First-principles data

reaction Ir(cod)(Cp)* → Ir(cyclo[CCHCHCHCH])(cod)* + H* on Ir(100), cod: 1,5-cyclooctadiene / harmonic transition-state theory on r2SCAN+rVV10//rev-vdW-DF2 (remark: the same calculation in rev-vdW-DF2 missed its lab check on barriers; an adsorbate's ring lies on the surface, and has nearly left its metal) / common logarithm of the rate constant of the back reaction in s⁻¹ per site, at 300 °C and unit coverages -26.1
the reaction MoO2Br2* → MoO2Br* + Br* on Si-terminated tetragonal MoSi2(112) precovered with 12.1 O per nm², 1.24 nm² cell / harmonic transition-state theory on rev-vdW-DF2 (remark: this method missed its lab check on clean surfaces' barriers; the surface itself rearranges; the layer rearranges into a higher form than its reference, and a lower one may exist; the layer has a lower arrangement that the search missed; may include a further rebuilding of the surface) / common logarithm of the rate constant of the back reaction in s⁻¹ per site, at 300 °C and unit coverages -8.2
reaction Hf(MeCp)2(NH)* + H* → Hf(MeCp)(NH)* + MeCpH* on Hf/N-terminated HfN(100), MeCpH: 1-methylcyclopentadiene / harmonic transition-state theory on rev-vdW-DF2 (remark: this method missed its lab check on barriers; the barrier may be far too high, as the path may not begin at the reactant's lowest pose; only an estimate, as no saddle converged) / common logarithm of the rate constant of the back reaction in s⁻¹ per site, at 300 °C and unit coverages 4.8
elementary step Si2H6* → SiH3SiH2* + H* on δ-phase Ni2Si(100) in the b < a < c axis setting (Ni termination) with Cl pre-adsorbed at 5.7 per nm², surface cell area 1.05 nm² / harmonic transition-state theory on RPBE//rev-vdW-DF2 (remark: the layer rearranges into a higher form than its reference, and a lower one may exist; an adsorbate has partly split; the barrier may be too high, as the path starts above the reactants' lowest state; the saddle has no imaginary mode on a rigid slab) / common logarithm of the rate constant of the back reaction in s⁻¹ per site, at 300 °C and unit coverages 6.2
adsorbed Si2H6 reacting with adsorbed I to give adsorbed SiH3SiH2 plus adsorbed HI on the Si-terminated (110) surface of Mo3Si precovered with 5.9 I per nm², surface cell area 1.35 nm² / harmonic transition-state theory on rev-vdW-DF2 (remark: this method missed its lab check on clean surfaces' barriers; the barrier may be too high, as the path starts above the reactants' lowest state; the layer rearranges into a higher form than its reference, and a lower one may exist) / common logarithm of the rate constant of the back reaction in s⁻¹ per site, at 300 °C and unit coverages 1.6
H loss from SiH2Cl2* to give SiHCl2* and H* on the Si-terminated (10-12) facet of NbSi2 already carrying 13.7 Si adatoms per nm², surface cell area 1.53 nm² / harmonic transition-state theory on optB88-vdW//rev-vdW-DF2 (remark: the same calculation in rev-vdW-DF2 missed its lab check on clean surfaces' barriers; the surface itself rearranges; the layer has a lower arrangement that the search missed) / common logarithm of the rate constant of the back reaction in s⁻¹ per site, at 300 °C and unit coverages -1.5
the reaction Si3H8* → SiH3SiH2* + SiH3* on Co/Si-terminated CoSi(100) precovered with 8.5 Cl per nm², 1.17 nm² cell / harmonic transition-state theory on RPBE//rev-vdW-DF2 (remark: the surface itself rearranges; the layer rearranges into a higher form than its reference, and a lower one may exist; no saddle, and the path may rise further) / common logarithm of the rate constant of the back reaction in s⁻¹ per site, at 300 °C and unit coverages 13.1
reaction SiH3CH3* → CH3* + SiH3* on Ru/Si-terminated CsCl-type RuSi(110) precovered with 3.1 PF3 per nm², surface cell area 0.97 nm² / harmonic transition-state theory on optB88-vdW//rev-vdW-DF2 (remark: the same calculation in rev-vdW-DF2 missed its lab check on clean surfaces' barriers; the surface itself rearranges) / common logarithm of the rate constant of the back reaction in s⁻¹ per site, at 300 °C and unit coverages 7.2 / log10(sr) at 300 °C, with sr the reactive sticking coefficient without blocking by the layer -4.1
HCHO* → HCO* + H* on EtCp-precovered Ru(0001) (1.9 EtCp/nm²), surface cell area 1.59 nm² / harmonic transition-state theory on optB88-vdW//rev-vdW-DF2 (remark: the same calculation in rev-vdW-DF2 missed its lab check on clean surfaces' barriers; an adsorbed state may be short-lived) / common logarithm of the rate constant of the back reaction in s⁻¹ per site, at 300 °C and unit coverages 9.0
nitrogen transfer to the surface (HCN* → CH* + N*) on tetragonal WSi2(112) with Si termination and an initial N adatom density of 12.1 nm⁻², surface cell area 1.24 nm² / harmonic transition-state theory on RPBE//rev-vdW-DF2 (remark: the surface itself rearranges; the layer rearranges into a higher form than its reference, and a lower one may exist; the layer has a lower arrangement that the search missed; the barrier may be too high, as the path starts above the reactants' lowest state; the saddle has no imaginary mode on a rigid slab; counts from the reactant's rearranged layer; the top may be too high, as its layer is in a higher form than the reactant's; may include a further rebuilding of the surface; a lower path, on which other bonds change too, may exist; the barrier may be too low, as DFT didn't follow the whole path) / common logarithm of the rate constant of the back reaction in s⁻¹ per site, at 300 °C and unit coverages -4.8
Si3H8* → SiH3SiH2SiH2* + H* on Si-terminated C54-TiSi2(111) with preadsorbed C6H6 at 1.7 nm⁻², surface cell area 1.82 nm² / harmonic transition-state theory on r2SCAN+rVV10//rev-vdW-DF2 (remark: the same calculation in rev-vdW-DF2 missed its lab check on clean surfaces' barriers; an adsorbed state may be short-lived; the saddle is mainly another motion than the bond's breaking; may be too fast, as any rise to the separated fragments isn't counted) / common logarithm of the rate constant of the back reaction in s⁻¹ per site, at 300 °C and unit coverages 8.4
SiI3(a) → SiI2(a) + I(a) on CoSi2(110)-Co/Si / harmonic transition-state theory on optB88-vdW//rev-vdW-DF2 (remark: the same calculation in rev-vdW-DF2 missed its lab check on barriers; an adsorbate has partly split; no saddle, as the path falls straight to the products) / common logarithm of the rate constant of the back reaction in s⁻¹ per site, at 300 °C and unit coverages 8.5
Langmuir–Hinshelwood step SiH4* + F* → SiH3* + HF* on the (111) surface of Rh precovered with 11.9 F per nm², surface cell area 1.01 nm² / harmonic transition-state theory on r2SCAN+rVV10//rev-vdW-DF2 (remark: the same calculation in rev-vdW-DF2 missed its lab check on clean surfaces' barriers; an adsorbed state may be short-lived; a lower path, on which other bonds change too, may exist; the slab's lower magnetic state isn't used) / common logarithm of the rate constant of the back reaction in s⁻¹ per site, at 300 °C and unit coverages -7.1